Simulation summary

Crystal	Space group	Method	Plasma frequency [eV]	Rms Fermi velocity [×10⁵ m/s]	Resistivity times mean free path [×10⁻¹⁶ Ω m²]	Lowest plasma frequency [eV]	Highest plasma frequency [eV]	Resistivity times mean free path along best axis [×10⁻¹⁶ Ω m²]
CaNi2Cu	R-3m	r2SCAN	3.05	2.93	16.5	2.58	3.26	14.4